Calculations on ordered BiSbSe1.5Te0.25S1.25 [Pm] with PBEsol+D3 (remark: doubtful: it includes the strain energy of another functional's geometry) yield an excess enthalpy over a mechanical mixture of R3m Bi2Sb2Se3Te3 and R3m Bi2Sb2Se3S3 of 5.569 meV/atom.